According to WC, LaNa$_{2}$AgI$_{6}$ in R3 (remark: doubtful) has a hole effective mass m$_{h}$* harmonically averaged over directions of 2.100 mₑ.
At the PBEsol level, SbAsO$_{4}$ in I4$_{1}$md shows a hole effective mass m$_{h}$* harmonically averaged over directions of 0.885 mₑ.
At the HSE06+D3(BJ) level, Ga$_{5}$InSe$_{6}$ in Cm shows a hole effective mass m$_{h}$* harmonically averaged over directions of 0.489 mₑ and an energy of mixing ΔE$_{mix}$ (reference states: GaSe and InSe, both in space group C2/m) of -0.251 meV/atom.
According to r2SCAN+D3(BJ)-ATM, InScO$_{3}$ in Pna2$_{1}$ (remark: doubtful) has a hole effective mass m$_{h}$* harmonically averaged over directions of 2.299 mₑ.
At the rVV10 level, InSiTe$_{3}$ in C2/m (remark: doubtful) shows a hole effective mass m$_{h}$* harmonically averaged over directions of 0.400 mₑ.
According to GLLB-SC, SnGe$_{3}$Se$_{8}$ in P-4 has a hole effective mass m$_{h}$* harmonically averaged over directions of 0.490 mₑ.
At the r2SCAN+D3(BJ)-ATM level, Fr$_{3}$HBrCl in C2/m (remark: doubtful) shows a hole effective mass m$_{h}$* harmonically averaged over directions of 7.075 mₑ.
According to MS-PBEl, AgBSiO$_{4}$ in I-4 (remark: doubtful) has a hole effective mass m$_{h}$* harmonically averaged over directions of 3.661 mₑ.
At the PBEsol level, Mg$_{2}$SnNa$_{2}$Te$_{4}$ in C2/m (remark: doubtful) shows a hole effective mass m$_{h}$* harmonically averaged over directions of 0.368 mₑ.
At the r2SCAN level, Ag$_{2}$MgSiS$_{4}$ in I-4 shows a hole effective mass m$_{h}$* harmonically averaged over directions of 1.113 mₑ, a G$_{VRH}$ of 16.86 GPa, a Young's modulus E in the Hill approximation of 46.47 GPa, a C$_{11}$ of 80.29 GPa and a C$_{12}$ of 55.48 GPa.
According to r2SCAN, Mg2Cd2Zn2SO5 in C2 has a hole effective mass m$_{h}$* harmonically averaged over directions of 0.665 mₑ.
At the r2SCAN level, KBrCl$_{2}$ in R-3m shows a hole effective mass m$_{h}$* harmonically averaged over directions of 1.811 mₑ, a G$_{VRH}$ of 3.98 GPa, a Young's modulus E in the Hill approximation of 10.96 GPa, a C$_{11}$ of 19.93 GPa and a C$_{12}$ of 14.85 GPa.
At the r2SCAN level, ZnBaOSe in P6$_{3}$mc shows a hole effective mass m$_{h}$* harmonically averaged over directions of 0.465 mₑ.
According to rev-vdW-DF2, RaGa2Br6 in R3 has a hole effective mass m$_{h}$* harmonically averaged over directions of 2.362 mₑ.
At the TASK level, Ba$_{2}$SiS$_{4}$ in Ama2 shows a hole effective mass m$_{h}$* harmonically averaged over directions of 1.454 mₑ.
At the HSE06 level, Sn$_{2}$PbCd$_{3}$Se$_{4}$Te$_{2}$ in C2 (remark: doubtful) shows a hole effective mass m$_{h}$* harmonically averaged over directions of 0.193 mₑ.
According to SG4, Zn$_{3}$BeS$_{4}$ in I-42m has a hole effective mass m$_{h}$* harmonically averaged over directions of 0.422 mₑ, a G$_{VRH}$ of 39.14 GPa, a Young's modulus E in the Hill approximation of 101.5 GPa, a C$_{11}$ of 116.8 GPa and a C$_{12}$ of 66.49 GPa.
At the TM level, Cd2Al2Se5 in P-3m1 (remark: doubtful) shows a hole effective mass m$_{h}$* harmonically averaged over directions of 0.702 mₑ.
At the TASK level, YSc2AlO6 in R3 shows a hole effective mass m$_{h}$* harmonically averaged over directions of 1.812 mₑ.
According to r2SCAN+D3(BJ), GaAl$_{5}$Te$_{6}$ in Cm has a hole effective mass m$_{h}$* harmonically averaged over directions of 0.551 mₑ, a maximum phonon frequency at Γ (simulation cell) of 438.1 cm^-1 and an energy of mixing ΔE$_{mix}$ (reference states: GaTe and AlTe, both in space group C2/m) of -3.266 meV/atom.
At the r2SCAN level, SnPbY$_{2}$O$_{6}$ in R-3 (remark: doubtful) shows a hole effective mass m$_{h}$* harmonically averaged over directions of 8.767 mₑ.
At the mTASK level, RaMgAsH in P3m1 (remark: doubtful) shows a hole effective mass m$_{h}$* harmonically averaged over directions of 0.746 mₑ.
According to MS0, Pb$_{2}$FrF$_{5}$ in I4/mmm has a hole effective mass m$_{h}$* harmonically averaged over directions of 0.740 mₑ.
According to HSE06, Cu$_{2}$SiTeS$_{2}$ in Cc (remark: doubtful: the gap is so narrow that the bands may be inverted) has a hole effective mass m$_{h}$* harmonically averaged over directions of 0.764 mₑ.